formula; symmetry; system; theory; remark; result
YCo2B2; I4/mmm; (101) top surface, current in that plane and perpendicular to [010], single crystal with fully diffuse surfaces; r2SCAN + a Boltzmann size-effect model; "not checked against measurements; its bulk resistivity comes from a calculation that missed its lab check"; "square-wire resistivity at 295 K and 5 nm linewidth 30.4 μΩ·cm; square-wire resistivity at 295 K and 10 nm linewidth 20.2 μΩ·cm; square-wire resistivity at 295 K and 20 nm linewidth 14.9 μΩ·cm"
octafluorocyclobutane adsorbed on bare monoclinic ZrO2(-111); -; molecularly adsorbed at 0.75 per nm²; r2SCAN+rVV10; not checked against measurements; E_ads (negative for stable adsorption) -0.66 eV
gas-phase dissociative electron attachment e⁻ + Pt(MeCp)Me2 → PtMe2⁻ + MeCp; -; -; B2GP-PLYP-D3(BJ)//ωB97X-D3(BJ); not checked against measurements; 0 K thermochemical limit for the reaction 1.62 eV
gaseous Nb(OH); -; name: hydroxoniobium; ωB97M-V without VV10//ωB97X-D3(BJ); not checked against measurements; isotropic static electronic polarizability 13.3 Å^3
gaseous TaCl2(NMe2)⁺; -; doublet, cation of: dichloro(dimethylamido)tantalum; ωB97X-D3(BJ); -; "Ta–Cl interatomic distance (central atom to ligand) 2.231 Å; interatomic distance d(Ta-N) 1.884 Å; Cl–Ta–Cl angle 125 degrees; ∠Cl–Ta–N 117 degrees"
CO adsorbed on single-layer MoS2 without a substrate; -; molecularly adsorbed at 0.72 per nm²; r2SCAN+rVV10; -; "surface deformation energy 0.00 eV; adsorbate preparation energy 0.00 eV; interaction energy between the distorted adsorbate and distorted surface -0.10 eV; Ec^nl contribution to E_ads -0.08 eV; ΔZPE of adsorption 0.01 eV; maximum harmonic frequency of the adsorbate 2187 cm-1"
surface step SiCl2OC(CH3)(CHC(CH3)(O))* → SiClOC(CH3)(CHC(CH3)(O))* + Cl* on the Si-terminated NiSi2(111) surface; -; -; harmonic transition-state theory on rev-vdW-DF2; this method missed its lab check on barriers; "log10 of the forward rate constant in s⁻¹ at 200 °C 5.7; log10 of the forward rate constant in s⁻¹ at 300 °C 6.9; log10 of the forward rate constant in s⁻¹ at 400 °C 7.7; log10 of the reverse rate constant in s⁻¹ at 300 °C, per site at unit coverages 5.9"
Si(100)-(2×1), with one H on each dimer atom; -; "C atom (in C11H21O2; bonded to 3 H and C; one of 6 alike) of reacted 2,2,6,6-tetramethyl-3,5-heptanedione (enol) (turned into C11H21O2 (with H from the slab, on Si)), coverage 0.42 per nm²"; r2SCAN ΔSCF on r2SCAN+rVV10 geometries; "not checked against measurements; other products may be lower"; "core-level C 1s binding-energy shift (relative to C bonded to 3 H and C in gaseous Hthd, 1.54 Å from its heavy neighbour) -0.95 eV; initial-state part of the C 1s shift (relative to C bonded to 3 H and C in gaseous Hthd, 1.54 Å from its heavy neighbour) -0.15 eV; final-state (screening) part of the C 1s shift (relative to C bonded to 3 H and C in gaseous Hthd, 1.54 Å from its heavy neighbour) -0.80 eV"
magnesium fluoride; P42/mnm, tetragonal; cleavage fracture on (100) planes, rutile structure, cleaved between atomic layers 0.49 Å apart, both surfaces F-terminated; r2SCAN; -; "unrelaxed separation energy at an opening displacement of 1.05 Å 1.391 J/m^2; unrelaxed separation energy at an opening displacement of 1.4 Å 1.713 J/m^2; unrelaxed separation energy at an opening displacement of 1.9 Å 1.978 J/m^2; unrelaxed separation energy at an opening displacement of 2.6 Å 2.140 J/m^2; unrelaxed separation energy at an opening displacement of 3.6 Å 2.209 J/m^2; ideal work of separation (rigid, fully separated) 2.231 J/m^2"
D019 Al3Y(0001) with one adsorbed O atom per cell; -; surface cell area 137 Å²; r2SCAN; -; "mean Al-O bond length at the interface with the substrate, added-atom bonds only 1.82 Å; mean Y-O bond length at the interface with the substrate, added-atom bonds only 2.23 Å"
a vacancy of Se beside a vacancy of Se in the same plane in free-standing monolayer 1T-SnSe2; -; -; r2SCAN+rVV10; "depends on the cell's size; a carrier spreads over the cell; not checked against measurements"; binding energy of the complex for neutral pair from neutral constituents (energy cost of separating the pair) 0.54 eV
diamond-cubic Ge; Fd-3m; Y on Ge's site, in its lowest form at each charge; r2SCAN; one charge would lose its carrier to a band; "ε(1+/1-) − Ev -0.03 eV; pressure coefficient of the (+1/-1) transition level relative to the valence band maximum -10 meV/GPa; linear pressure coefficient of E_CBM − ε(+1/-1) 57 meV/GPa"
wurtzite aluminum nitride; P63mc, hexagonal; vanadium atom occupying an Al lattice site, q = +2; r2SCAN; such values missed their lab check, which had only other elements; "Al 2p binding-energy shift from the defect-free crystal in the initial-state approximation (average of 6 atoms 3.1 Å from the defect center) 1.18 eV; Al 2p binding-energy shift from the defect-free crystal in the initial-state approximation (average of 4 atoms 3.2 Å from the defect center) 1.16 eV"
gaseous NbI5; -; name: niobium pentaiodide; ωB97M-V//ωB97X-D3(BJ); "not checked against measurements; far from the other functionals"; EA_ad 3.86 eV
thermal atomic layer deposition of CoSi on the Co/Si-terminated CoSi(100) surface using Co(iPr-DAD)2 followed by SiH3N(CH3)2; -; doses: 10 Pa for 2 s then 100 Pa for 10 s, with 5 s purges, iPr-dad: 1,4-diisopropyl-1,4-diazabutadiene; a mean-field microkinetic model on rev-vdW-DF2 (worse than guessing on published processes); "this model missed its lab check; growth from the precursor alone may be false; the model has no sink for the precursor's carbon, so any that stays limits growth; no growth of CoSi, with solid C favoured; that may be false, as this functional puts deposition too far uphill"; "net Co atom uptake per ALD cycle at 200 °C 0.00 atoms/nm²; net Si atom uptake per ALD cycle at 200 °C 0.00 atoms/nm²; net Co atom uptake per ALD cycle at 300 °C 0.00 atoms/nm²; net Si atom uptake per ALD cycle at 300 °C 0.00 atoms/nm²; net Co atom uptake per ALD cycle at 400 °C 0.00 atoms/nm²; net Si atom uptake per ALD cycle at 400 °C 0.00 atoms/nm²"
short-circuited W(110)/Pca2_1-Hf0.5Zr0.5O2(001)/W(110) heterostructure; -; 8 cation planes thick, ordered alloy, bcc W strained to fit the film, abrupt single-domain model, polarization counted from cubic fluorite, with W in place of all the outermost cations and 1 O added for each outermost cation at its top interface, polarized away from the top interface; LDA on r2SCAN+rVV10 geometries; "the same calculation in HSE06 missed its lab check; the film became distorted at an interface"; "electron Schottky barrier height with polarization pointing away from the interface 1.95 eV; conduction-band offset from the electrode Fermi level (P toward the interface) 1.66 eV; hole injection barrier at the electrode from which the polarization points away 2.08 eV; hole barrier height for polarization directed toward the interface 2.36 eV"
gas-phase dissociative electron attachment e⁻ + HfCl3(OMe) → HfCl2(OMe)⁻ + Cl; -; -; PBE0-D3(BJ)//ωB97X-D3(BJ); not checked against measurements; 0 K thermochemical limit for the reaction 4.40 eV
electron-induced dipolar dissociation of gaseous CoHCl2 into Cl⁻ and rearranged CoHCl⁺; -; -; B2GP-PLYP-D3(BJ)//ωB97X-D3(BJ); "not checked against measurements; spin-contaminated"; 0 K thermochemical limit for the reaction 7.16 eV
a parallel bilayer of MoSe2 in AbA BcB stacking; -; at -2% biaxial strain, sites lettered from the bottom, anions in capitals; rev-vdW-DF2; not checked against measurements; "valence-band maximum (VBM) vs. vacuum above the slab -5.448 eV; CBM energy referenced to the top-surface vacuum level -4.221 eV"
amorphous SiO2 with 4.1 OH per 100 Å² of surface; -; "reaction [C2H3O2]* + Ti(NMe2)4 → NMe2* + [C2H3O2]Ti(NMe2)3 (Ti(NMe2)4 = tetrakis(dimethylamido)titanium) at a full inhibitor layer of acetic acid (bound by AcOH + OH* → C2H3O2* + H2O; 3.4 per nm²), 1.45 nm² slab cell, gas phase at 10 Pa"; transition-state theory on ωB97M-V//r2SCAN+rVV10; "not checked against measurements; from a constrained structure, not a true saddle; one patch of a glass that a learned potential made; the separated products may be too high; the slab has a lower form; with estimated vibrations"; "log10 of net reaction events per site per second at 150 °C, disregarding competing reactions -5.9; log10 of net reaction events per site per second at 250 °C, disregarding competing reactions -6.0; log10 of net reaction events per site per second at 350 °C, disregarding competing reactions -6.1"
vdW trilayer of MoSe2 (AbA, bottom), WSe2 (CaC, middle) and MoSe2 (AbA, top); -; stacking listed bottom to top, anions in uppercase, layers strained to a common in-plane lattice constant; LDA; not checked against measurements; "van der Waals gap between the facing atomic planes of layers 1 and 2 from the bottom 3.059 Å; van der Waals gap between the facing atomic planes of layers 2 and 3 from the bottom 3.059 Å"
cubic rocksalt (B1) GaN with lithium and zirconium substituting 4.17% and 8.33% of the cations, respectively; -; no applied stress, one SQS realization with cell contents Ga42Zr4Li2N48; LDA; not checked against measurements; a-axis lattice parameter 4.229 Å
CdI2-type hafnium disulfide; -; As atom occupying a Hf lattice site (AsHf); DD-RSH-CAM; -; "shortest As–S bond length, q = 0 2.44 Å; off-center displacement of As (charge state 0) 0.01 Å; shortest As–S bond length, q = -1 2.50 Å; off-center displacement of As (charge state -1) 0.01 Å"
epsilon-InAu3; -; cell chosen so that a < b; r2SCAN + spin-orbit coupling; not checked against measurements; "total Fermi surface area, summed over both spins 31.1 Å⁻²; average Fermi velocity 12.4 ×10⁵ m/s; density of states at the Fermi level 0.297 states/(eV atom)"